Compound & Space group & Case & Theory & Remark & Result \\
\hline
diffusion of the pair of substitutional S and a vacancy on Si sites along the coincidence interface of tetragonal WSi2(110) with Ta-terminated WC-type TaN(0001) & - & 4:9 coincidence cell, rotation angle 0.2°, TaN strained by 3.1% and 2.3% & r²SCAN & this method missed its lab check; an idealized interface & ΔE$_{seg}$ (reference: same defect in bulk WSi$_2$, negative = segregation favored) -2.10 eV \\
cubic Y2O3 & Ia-3 & N on O's site next to N on O's site, charge -1, spin 1/2, about C2 symmetry, nucleus: O with 4 Y at 2.25 to 2.32 Å, 2.99 Å from the atom with the most spin, mean of 2 alike & DD-PBE0 on HSE06 geometries & this charge is never the stable one & Fermi contact hyperfine coupling a$_{iso}$ of ¹⁷O -1.32 MHz; anisotropic ¹⁷O hyperfine coupling constant b (A∥ = a + 2b) -1.18 MHz; ¹⁷O quadrupole coupling constant -0.85 MHz; spin-up minus spin-down electron count in the atom's Voronoi cell 0.006 electrons \\
gas-phase oxidative addition TaHCp2 + HF → TaH2Cp2F & - & - & ωB97X-D3(BJ) & - & first reactant's Hirshfeld charge on tantalum 0.24 e; internuclear distance of the reacting F–H bond in the second reactant 0.93 angstrom; F-H Mayer BO (reacting bond, reactant 2) 0.97; Hirshfeld charge on F in the second reactant -0.22 e \\
LaF$_3$(0001) & - & ligand transfer F* + SiCl3(CH3) → Cl* + SiFCl2(CH3), which hands Cl to a top La atom (originally bonded to 9 F), lateral cell area of 1.33 nm² & transition-state theory on ωB97M-V//r2SCAN+rVV10 & r2SCAN+rVV10 missed its lab check on barriers; other bonds change too & log10 of the rate of passing over the activation barrier in s⁻¹ per available site, gas reactant at 1 Torr, 250 °C 4.1; log10 of the rate of passing over the activation barrier in s⁻¹ per available site, gas reactant at 1 Torr, 350 °C 3.6; log10 of the rate coefficient in s⁻¹ for crossing the activation barrier from the adsorbed state, 150 °C 10.0; log10 of the rate coefficient in s⁻¹ for crossing the activation barrier from the adsorbed state, 250 °C 10.6; log10 of the rate coefficient in s⁻¹ for crossing the activation barrier from the adsorbed state, 350 °C 11.0 \\
gas-phase dissociation La(vinyl)3 → La(vinyl)2 + C2H3 & - & - & ωB97M-V//ωB97X-D3(BJ) & not checked against measurements & D_0 3.46 eV \\
LaCl$_3$(10$\bar{1}$0) & - & reaction La(tfac)* + 2 Cl* → La vacancy + LaCl2(tfac)(g) (tfac = trifluoroacetylacetonate) at a top La atom (originally bonded to 8 Cl), lateral cell area of 1.96 nm² & rev-vdW-DF2//r2SCAN+rVV10 & not checked against measurements & E$_{des}$ of the etch product 4.10 eV \\
amorphous In-Ga-Zn oxide (In:Ga:Zn = 1:3:6) & - & O atom (bonded to 1 Ga and 2 Zn; 3.24 Å from the defect) at an O vacancy (charge +2; the missing O was bonded to 4 Zn; nearest metals Zn at 2.4 Å, Zn at 2.8 Å, Zn at 3.0 Å, Zn at 3.1 Å and Ga at 3.6 Å) & LAK on r2SCAN geometries & such values missed their lab check; a learned potential made the glass; includes a lasting rearrangement of the glass & nuclear quadrupole coupling constant C_Q of ¹⁷O 2.40 MHz \\
MnCl$_2$(10$\bar{1}$4) & - & reaction Mn* + 2 Cl* + 2 NMe3(g) → Mn vacancy + MnCl2(NMe3)2(g) at a top Mn atom (originally bonded to 5 Cl), lateral cell area of 1.58 nm² & r2SCAN+rVV10 & not checked against measurements & overall reaction energy per atom removed 0.48 eV \\
HfSiO4 & I41/amd & Si on Hf's site next to interstitial H, charge +2, spin 1/2, about C1 symmetry, nucleus: O with 1 Si at 1.67 Å and 1 Hf at 2.15 Å, with the most spin & r2SCAN on HSE06 geometries & in a test radical the isotropic part was over 25% off the all-electron value & Fermi contact hyperfine coupling a$_{iso}$ of ¹⁷O -81.0 MHz; anisotropic ¹⁷O hyperfine coupling constant b (A∥ = a + 2b) -99.9 MHz \\
gas-phase dissociation NbF4(OtBu) → NbF3(OtBu) + F & - & - & ωB97M-V//ωB97X-D3(BJ) & not checked against measurements & D_0 5.37 eV \\
orthorhombic disilicon dinitride oxide & Cmc2$_1$ & substitutional manganese impurity at the silicon site (Mn$_{\mathrm{Si}}$), charge -1, spin 2, about C1 symmetry, nucleus: O with 1 Si at 1.60 Å and 1 Mn at 1.81 Å, 1.81 Å from the atom with the most spin & DD-PBE0 on HSE06 geometries & - & Fermi contact hyperfine coupling a$_{iso}$ of ¹⁷O -1.81 MHz; anisotropic ¹⁷O hyperfine coupling constant b (A∥ = a + 2b) 2.56 MHz; ¹⁷O quadrupole coupling constant -3.54 MHz; spin-up minus spin-down electron count in the atom's Voronoi cell 0.072 electrons \\
gaseous IrOCl & - & name: chlorooxoiridium & binary-encounter-Bethe (BEB) theory on G0W0 levels//ωB97X-D3(BJ) & not checked against measurements & total electron ionization cross section at 70 eV 10.4 Å²; total electron ionization cross section at 100 eV 10.2 Å²; total electron ionization cross section at 200 eV 8.34 Å²; total electron ionization cross section at 500 eV 5.02 Å²; total electron ionization cross section at 1000 eV 3.07 Å² \\
the reaction N2H4* → 2 NH2* on Mo(110) precovered with 4.5 N(CH3)2 per nm² & - & 1.12 nm² cell & harmonic transition-state theory on optB88-vdW//rev-vdW-DF2 & the same calculation in rev-vdW-DF2 missed its lab check on clean surfaces' barriers; the barrier may be too high, as the path starts above the reactants' lowest state; the layer rearranges into a higher form than its reference, and a lower one may exist; any barrier to entering the layer is left out & log10(reaction probability per collision from the gas) at 300 °C, site blocking by the layer ignored -4.3 \\
amorphous InGaZnO_x (In/Ga/Zn molar ratio 10/1/1) & - & O atom (bonded to 3 In; 3.57 Å from the defect) at interstitial H (charge -1; as H on metal; nearest metals In at 1.8 Å, In at 2.8 Å, Zn at 2.9 Å, Ga at 3.2 Å and In at 3.2 Å) & LAK on r2SCAN geometries & such values missed their lab check; a learned potential made the glass; usually not the lowest form at this charge; includes a lasting rearrangement of the glass; the sign means little, as η is near 1 & nuclear quadrupole coupling constant C_Q of ¹⁷O -4.35 MHz \\
scission of SiH$_3$CH$_3$* into CH$_3$* and SiH$_3$* on Si-terminated WSi$_2$ (112) in its tetragonal form, precovered with 18.5 W atoms per nm² & - & simulation cell of 1.24 nm² in the surface plane & RPBE//rev-vdW-DF2 & an adsorbed state may be short-lived; it may split as it lands; the layer is metastable; only an estimate, as no saddle converged; further bonds break past the saddle & forward activation barrier from the adsorbed reactant 0.16 eV \\
clean (0001) surface of β-Si$_3$N$_4$ & - & Si atom (bonded to H and 3 Cl, and to N of the surface) of intact adsorbed SiHCl3, areal coverage of 0.67 per square nanometer & r2SCAN ΔSCF on r2SCAN+rVV10 geometries & its lab check passed, but had no case like this; the surface is metastable, as it has a lower form; at best metastable, as a reacted form is lower; less sure, as electrons probably drifted into a level that the hole pulls down & Si 2p3/2 core ionization energy (relative to the vacuum level of the surface with no adsorbate, calibrated using one experimental peak) 109.40 eV; XPS chemical shift of Si 2p3/2 from the substrate component 2.59 eV; screening component of the substrate-referenced silicon 2p3/2 binding-energy shift -0.18 eV \\
chlorine-terminated monoclinic HfO$_2$($\bar{1}$11) (2.3 terminal Cl/nm², 6.9 bridging Cl/nm²) & - & O atom (bonded to H and C; donating an H bond to Cl) of intact adsorbed HCOOH, areal coverage of 0.76 per square nanometer & r2SCAN ΔSCF on r2SCAN+rVV10 geometries & not checked against measurements & XPS chemical shift of O 1s vs. O bonded to H and C in the free HCOOH molecule -0.60 eV; ΔE$_{IS}$(O 1s) relative to O bonded to H and C in gaseous HCOOH 1.29 eV; final-state (screening) part of the O 1s shift relative to O bonded to H and C in gaseous HCOOH -1.89 eV \\
SnS-type SnSiSSe monolayer in which Si and Se sit on the upper side and Sn and S on the lower side & - & lowest-energy structure from a 2×2 supercell search, polar-phase lattice, space group P1 & r2SCAN+rVV10 & not checked against measurements; only roughly relaxed, and may have returned to the polar or another known form & magnitude of the electrostatic potential drop across it 0.60 V; vertical distance between the topmost and bottommost atoms 3.43 angstrom \\
anatase titanium dioxide & - & yttrium–nitrogen defect pair (Y$_{\mathrm{Ti}}$–N$_{\mathrm{O}}$), lowest-energy configuration for each charge state & HSE06 & the pair may not be bound; the supercell may bias an open shell's anisotropy; its two charges lie on unlike sites or axes; not checked against measurements & Fermi level above E$_V$ at which the stable charge state changes between +1 and -2, for a hydrostatic volume change of -1.5% 2.441 eV; CTL (+1/-2) referenced to the valence band edge, -2% in-plane biaxial strain on (001) 2.555 eV; defect level E(+1/-2) − E$_v$ in the most stable orientation, uniaxially stressed along [100] to -1% strain 2.477 eV \\
the reaction Ta(CH3O)4N* + H* → Ta(CH3O)3N* + CH3OH* on N-terminated ε-TaN(10-11) & - & - & rev-vdW-DF2 & the saddle is only one stage's, and another may be higher; a lower path, on which other bonds change too, may exist; a much lower path may exist; DFT didn't follow the whole path & d(Ta–O) at the transition state for the bond being cleaved 2.11 angstrom; transition-state O–H distance for the bond being formed 1.23 angstrom; magnitude of the TS imaginary frequency with the slab atoms held fixed 758 cm⁻¹; net Bader charge of the adsorbate at the transition state -0.61 e; zero-point energy contribution to the forward activation barrier -0.05 eV \\
NiSi(010) (clean surface, Pnma indexing, b = shortest axis) & - & C atom (bonded to H, 2 C and Hf; one of 5 alike) of intact adsorbed HfCp(NMe2)3, areal coverage of 0.44 per square nanometer & RPBE ΔSCF on r2SCAN+rVV10 geometries & not checked against measurements; the thin slab distorts; the surface is metastable, as it has a lower form; a charge-transfer final state, so the main line may lie higher & core-level C 1s binding-energy shift (relative to C bonded to H, 2 C and Hf in gaseous HfCp(NMe2)3, after adding the adsorbate-free surface's work function) -0.07 eV \\
gaseous BF3(OMe2) & - & name: (dimethyl ether)trifluoroboron & binary-encounter-Bethe (BEB) theory on G0W0 levels//ωB97X-D3(BJ) & not checked against measurements & total electron ionization cross section at 200 eV 10.7 Å²; total electron ionization cross section at 500 eV 6.78 Å²; total electron ionization cross section at 1000 eV 4.25 Å² \\
Ag & Fm-3m & dissolved Be & PBEsol on r2SCAN geometries & the same calculation in r2SCAN missed its lab check on differences between solutes & activation energy for vacancy-mediated diffusion at equilibrium, referenced to the most stable site 1.39 eV \\
Zn2SnO4 (P4122) with Ce on 6.25% of the Sn sites (7.7×10²⁰ cm⁻³) & - & periodic array of neutral dopants, at the undoped r2SCAN lattice, no spin-orbit coupling & LAK on r2SCAN geometries & not checked against measurements & rms electron–impurity matrix element times supercell volume at momentum transfer 0.63 Å⁻¹, 1.11 eV from the band edge 38 eV Å³ \\